1. unpassivated clean GaN(11$\bar{2}$0) surface, reaction Mg(C5H5)2(g) → MgC5H5* + C5H5* (dissociative adsorption; MgC5H5 goes to the Ga atom and C5H5 to the N atom) at two top atoms that face each other across a trough (bare Ga and bare N), surface cell area 1.14 nm²: r2SCAN+rVV10 (remark: crowded by its periodic images; the saddle covers only a later part of the step) Mg-Ga distance at the transition state (a bond that the reaction forms) 2.93 Å, C-N distance at the transition state (a bond that the reaction forms) 1.91 Å, Mg-C distance at the transition state (a bond that the reaction breaks, shortest of 5) 2.31 Å, Mg-C distance at the transition state (a bond that the reaction breaks, longest of 5) 4.45 Å, lower bound on the transition state's imaginary frequency 325 cm-1